Simulation summary

compound, symmetry, method, remark, ΔH_mix relative to Sr3GeO (Imma) and Sr3SnO (Imma) [meV per atom]
Ge1 O2 Sn1 Sr6, Imm2, LDA (VWN), doubtful: it includes the strain energy of another functional's geometry, 7.073